Ta2WS5Te (space group P3m1) / r2SCAN+D3(BJ) / ΔEf: -0.98 eV per atom